Computed values

Ti₃SiN (space group #63) by DFT-LDA -> calculated bandgap energy 0.00 eV
CsAlTe₃ (space group #14) by HSE06 hybrid DFT -> calculated bandgap energy 2.04 eV
TiCoRh₂ (space group #123), spin-paired calculation by r2SCAN meta-GGA -> calculated bandgap energy 0.00 eV
Y₄GeTe₄ (space group #12) by r2SCANh -> calculated bandgap energy 0.48 eV
ScInTe3 (space group R3m) by HSE06 hybrid DFT -> calculated bandgap energy 0.97 eV
Lu₃₁AlO₃₂(O₂)₁₆ (space group #8) by HSE06 hybrid DFT -> calculated bandgap energy 5.68 eV
BiGeTe₃ (space group #162) by HSE06 hybrid DFT -> calculated bandgap energy 1.09 eV
CsLu₂Cu₃Se₅ (space group #63) by DD-r2SCANH with spin-orbit coupling -> calculated bandgap energy 2.24 eV
cubic As₄O₆, start: r²SCAN by GW (G₀W₀@r2SCAN) -> calculated bandgap energy 6.61 eV [measured: band gap = 4.0 eV (senarmontite type)]
BaCaMg₂P₂F₂ (space group #129) by r2SCAN meta-GGA -> calculated bandgap energy 2.00 eV
Y₇Ag₃ (space group #186) by r2SCAN meta-GGA -> calculated bandgap energy 0.00 eV
chalcopyrite AgAlSe₂ (space group #122) by DD-r2SCANH with spin-orbit coupling -> calculated bandgap energy 2.75 eV [measured: band gap = 2.55 eV (chalcopyrite)]
GeSb₂Te₄ (space group #160) by r2SCAN+rVV10 (remark: without spin-orbit coupling) -> calculated bandgap energy 0.27 eV
CuAlGeSe₄ (space group #82) by HSE06 hybrid DFT -> calculated bandgap energy 2.20 eV [measured: CuAlGeSe4 (tetragonal): band gap = 2.34 eV]
TbTi₄N₆ (space group #12) by r2SCAN meta-GGA (remark: 4f levels left out) -> calculated bandgap energy 0.00 eV
LaAsO₃ (space group #11) by DD-r2SCANH with spin-orbit coupling -> calculated bandgap energy 4.74 eV